First-principles data

Crystal	Space group	Theory	Result
C4H4N6O2	P21/c, No. 14	r2SCAN+rVV10 shifted to the HSE06 gap	long-wavelength index of refraction 1.82; electronic contribution to the dielectric constant 3.32; real refractive index (589 nm) 1.88; optical anisotropy Δn in the long-wavelength limit 0.367; refractive-index anisotropy at 589 nm 0.423; E_onset (direct absorption, α = 1/μm) 2.79 eV
SrAu2GeSe2S2	C2, No. 5	r2SCAN+rVV10 shifted to the HSE06 gap	long-wavelength index of refraction 2.64; electronic contribution to the dielectric constant 6.95; real refractive index (589 nm) 2.89; optical anisotropy Δn in the long-wavelength limit 0.227; refractive-index anisotropy at 589 nm 0.291; E_onset (direct absorption, α = 1/μm) 2.57 eV
YbClF	P4/nmm, No. 129	r2SCAN shifted to the HSE06 gap	long-wavelength index of refraction 1.86; electronic contribution to the dielectric constant 3.47; real refractive index (589 nm) 1.91; optical anisotropy Δn in the long-wavelength limit 0.067; refractive-index anisotropy at 589 nm 0.083; Abbe's number 23
CsAgIn2Cl8	R-3	r2SCAN+rVV10 shifted to the HSE06 gap	long-wavelength index of refraction 1.77; electronic contribution to the dielectric constant 3.13; real refractive index (589 nm) 1.80; optical anisotropy Δn in the long-wavelength limit 0.023; refractive-index anisotropy at 589 nm 0.027; Abbe's number 33
Li2PbHfF8	I-4, No. 82	r2SCAN shifted to the HSE06 gap + SOC	long-wavelength index of refraction 1.62; electronic contribution to the dielectric constant 2.61; real refractive index (589 nm) 1.63; optical anisotropy Δn in the long-wavelength limit 0.013; refractive-index anisotropy at 589 nm 0.013; Abbe's number 52
Cs7Au5O2	Immm, No. 71	r2SCAN shifted to the HSE06 gap	long-wavelength index of refraction 2.10; electronic contribution to the dielectric constant 4.41; real refractive index (589 nm) 2.26; optical anisotropy Δn in the long-wavelength limit 0.047; refractive-index anisotropy at 589 nm 0.137; E_onset (direct absorption, α = 1/μm) 2.50 eV
LuPuO4	P4/mmm, No. 123	r2SCAN shifted to the HSE06 gap	long-wavelength index of refraction 2.55; electronic contribution to the dielectric constant 6.51; real refractive index (589 nm) 3.17; optical anisotropy Δn in the long-wavelength limit 0.171; refractive-index anisotropy at 589 nm 0.592; E_onset (direct absorption, α = 1/μm) 1.81 eV
strontium nitride chloride	R-3m, No. 166	r2SCAN shifted to the HSE06 gap	long-wavelength index of refraction 2.05; electronic contribution to the dielectric constant 4.20; real refractive index (589 nm) 2.15; optical anisotropy Δn in the long-wavelength limit 0.006; refractive-index anisotropy at 589 nm 0.004; Abbe's number 12
KInGa2I4	P2/m, No. 10	r2SCAN+rVV10 shifted to the HSE06 gap	long-wavelength index of refraction 2.46; electronic contribution to the dielectric constant 6.06; real refractive index (589 nm) 2.81; optical anisotropy Δn in the long-wavelength limit 0.008; refractive-index anisotropy at 589 nm 0.034; E_onset (direct absorption, α = 1/μm) 2.08 eV
Zr2NiPtSn2	Pm, No. 6	r2SCAN shifted to the HSE06 gap	long-wavelength index of refraction 4.17; electronic contribution to the dielectric constant 17.4; real refractive index (589 nm) 5.09; optical anisotropy Δn in the long-wavelength limit 0.034; refractive-index anisotropy at 589 nm 0.130; E_onset (direct absorption, α = 1/μm) 1.39 eV
Cd2SnBr6	C2/m, No. 12	r2SCAN+rVV10 shifted to the HSE06 gap	long-wavelength index of refraction 2.12; electronic contribution to the dielectric constant 4.50; real refractive index (589 nm) 2.22; optical anisotropy Δn in the long-wavelength limit 0.075; refractive-index anisotropy at 589 nm 0.083; Abbe's number 16
Ca3(SeO4)(TeO3)2	P21, No. 4	r2SCAN shifted to the HSE06 gap	long-wavelength index of refraction 1.81; electronic contribution to the dielectric constant 3.27; real refractive index (589 nm) 1.84; optical anisotropy Δn in the long-wavelength limit 0.077; refractive-index anisotropy at 589 nm 0.084; Abbe's number 37
Ba4Zr3TiO12	P4/mmm, No. 123	r2SCAN shifted to the HSE06 gap	long-wavelength index of refraction 2.09; electronic contribution to the dielectric constant 4.38; real refractive index (589 nm) 2.15; optical anisotropy Δn in the long-wavelength limit 0.006; refractive-index anisotropy at 589 nm 0.004; Abbe's number 27
C9H14CuF3O3S	P-1, No. 2	r2SCAN+rVV10 shifted to the HSE06 gap	long-wavelength index of refraction 1.59; electronic contribution to the dielectric constant 2.54; real refractive index (589 nm) 1.61; optical anisotropy Δn in the long-wavelength limit 0.054; refractive-index anisotropy at 589 nm 0.062; Abbe's number 52
TlMoCl5	P-1, No. 2	r2SCAN+U+rVV10 shifted to the HSE06 gap	long-wavelength index of refraction 2.21; electronic contribution to the dielectric constant 4.89; real refractive index (589 nm) 2.33; optical anisotropy Δn in the long-wavelength limit 0.207; refractive-index anisotropy at 589 nm 0.353; E_onset (direct absorption, α = 1/μm) 1.65 eV
TeSe3O	P1	r2SCAN+rVV10 shifted to the HSE06 gap	long-wavelength index of refraction 2.73; electronic contribution to the dielectric constant 7.48; real refractive index (589 nm) 3.34; optical anisotropy Δn in the long-wavelength limit 0.205; refractive-index anisotropy at 589 nm 0.479; E_onset (direct absorption, α = 1/μm) 2.11 eV
CsNiCr2O8	P-1, No. 2	r2SCAN+U shifted to the HSE06 gap	long-wavelength index of refraction 2.17; electronic contribution to the dielectric constant 4.72; real refractive index (589 nm) 2.47; optical anisotropy Δn in the long-wavelength limit 0.211; refractive-index anisotropy at 589 nm 0.577; E_onset (direct absorption, α = 1/μm) 2.02 eV
K2MgSiO4	Pca21, No. 29	r2SCAN shifted to the HSE06 gap	long-wavelength index of refraction 1.58; electronic contribution to the dielectric constant 2.48; real refractive index (589 nm) 1.59; optical anisotropy Δn in the long-wavelength limit 0.000; refractive-index anisotropy at 589 nm 0.000; Abbe's number 64
Cs6HgBr5	C2/m	r2SCAN+rVV10 shifted to the HSE06 gap	long-wavelength index of refraction 1.88; electronic contribution to the dielectric constant 3.53; real refractive index (589 nm) 1.72; optical anisotropy Δn in the long-wavelength limit 0.243; refractive-index anisotropy at 589 nm 0.159; E_onset (direct absorption, α = 1/μm) 0.67 eV
Sr2Ir(OH)8	P21/c, No. 14	r2SCAN shifted to the HSE06 gap	long-wavelength index of refraction 1.77; electronic contribution to the dielectric constant 3.14; real refractive index (589 nm) 1.87; optical anisotropy Δn in the long-wavelength limit 0.035; refractive-index anisotropy at 589 nm 0.147; E_onset (direct absorption, α = 1/μm) 2.16 eV
C18H10Cl2O2S2	P-1, No. 2	r2SCAN+rVV10 shifted to the HSE06 gap	long-wavelength index of refraction 2.11; electronic contribution to the dielectric constant 4.44; real refractive index (589 nm) 2.01; optical anisotropy Δn in the long-wavelength limit 0.916; refractive-index anisotropy at 589 nm 0.650; E_onset (direct absorption, α = 1/μm) 2.01 eV
BeThN2	Cmcm, No. 63	r2SCAN shifted to the HSE06 gap	long-wavelength index of refraction 2.68; electronic contribution to the dielectric constant 7.19; real refractive index (589 nm) 2.84; optical anisotropy Δn in the long-wavelength limit 0.169; refractive-index anisotropy at 589 nm 0.189; E_onset (direct absorption, α = 1/μm) 2.53 eV
Cu2GaAsSe4	I-42m, No. 121	r2SCAN shifted to the HSE06 gap	long-wavelength index of refraction 3.41; electronic contribution to the dielectric constant 11.7; real refractive index (589 nm) 3.34; optical anisotropy Δn in the long-wavelength limit 0.109; refractive-index anisotropy at 589 nm 0.629; E_onset (direct absorption, α = 1/μm) 1.13 eV
YZnInTe3	Cmcm, No. 63	r2SCAN+rVV10 shifted to the HSE06 gap	long-wavelength index of refraction 3.16; electronic contribution to the dielectric constant 10.0; real refractive index (589 nm) 3.79; optical anisotropy Δn in the long-wavelength limit 0.119; refractive-index anisotropy at 589 nm 0.319; E_onset (direct absorption, α = 1/μm) 1.88 eV
C26H34N4	P-1, No. 2	r2SCAN+rVV10 shifted to the HSE06 gap	long-wavelength index of refraction 1.86; electronic contribution to the dielectric constant 3.47; real refractive index (589 nm) 2.00; optical anisotropy Δn in the long-wavelength limit 0.429; refractive-index anisotropy at 589 nm 0.566; E_onset (direct absorption, α = 1/μm) 2.32 eV
Sr3InP3	Cmce	r2SCAN+rVV10 shifted to the HSE06 gap	long-wavelength index of refraction 2.75; electronic contribution to the dielectric constant 7.55; real refractive index (589 nm) 3.18; optical anisotropy Δn in the long-wavelength limit 0.051; refractive-index anisotropy at 589 nm 0.199; E_onset (direct absorption, α = 1/μm) 1.87 eV
KFe2Br8	C2/m	r2SCAN+U+rVV10 shifted to the HSE06 gap	long-wavelength index of refraction 2.08; electronic contribution to the dielectric constant 4.31; real refractive index (589 nm) 2.12; optical anisotropy Δn in the long-wavelength limit 0.573; refractive-index anisotropy at 589 nm 0.725; E_onset (direct absorption, α = 1/μm) 1.50 eV
Na3HO	P21/m, No. 11	r2SCAN shifted to the HSE06 gap	long-wavelength index of refraction 1.63; electronic contribution to the dielectric constant 2.67; real refractive index (589 nm) 1.68; optical anisotropy Δn in the long-wavelength limit 0.051; refractive-index anisotropy at 589 nm 0.059; Abbe's number 17
Na2MnH9	P-62m, No. 189	r2SCAN shifted to the HSE06 gap	long-wavelength index of refraction 1.81; electronic contribution to the dielectric constant 3.27; real refractive index (589 nm) 1.84; optical anisotropy Δn in the long-wavelength limit 0.001; refractive-index anisotropy at 589 nm 0.000; Abbe's number 33
SrPbCdO2Br2	Cm, No. 8	r2SCAN shifted to the HSE06 gap	long-wavelength index of refraction 2.05; electronic contribution to the dielectric constant 4.19; real refractive index (589 nm) 2.11; optical anisotropy Δn in the long-wavelength limit 0.045; refractive-index anisotropy at 589 nm 0.049; Abbe's number 21
NaCu2SbCl6	R-3, No. 148	r2SCAN+rVV10 shifted to the HSE06 gap	long-wavelength index of refraction 2.03; electronic contribution to the dielectric constant 4.14; real refractive index (589 nm) 2.14; optical anisotropy Δn in the long-wavelength limit 0.161; refractive-index anisotropy at 589 nm 0.201; Abbe's number 12
RbK2CuF8	P2/m, No. 10	r2SCAN shifted to the HSE06 gap	long-wavelength index of refraction 1.64; electronic contribution to the dielectric constant 2.68; real refractive index (589 nm) 1.71; optical anisotropy Δn in the long-wavelength limit 0.094; refractive-index anisotropy at 589 nm 0.104; E_onset (direct absorption, α = 1/μm) 2.84 eV